First-principles data

Q: What does r2SCAN+rVV10 give for the reaction As-Se + H2O → As-OH + H-Se of one molecule with one As-Se bond in As$_{2}$Se$_{3}$ (amorphous) (final state, one representative site with initial d(As–Se) = 2.5 Å and ∠As–Se–As = 88°, attacked As neighbors 3 Se, leaving Se neighbors 2 As) (remark: a learned potential made the glass; the attacked bond doesn't fully break)?
A: The internuclear distance r between the attacked arsenic and the leaving selenium is 2.84 angstrom, the As(attacked)–O(molecule) distance is 1.80 angstrom, the distance between the attacking molecule's oxygen and the transferring hydrogen is 2.74 angstrom and the interatomic distance between the departing Se and the migrating H is 1.51 angstrom.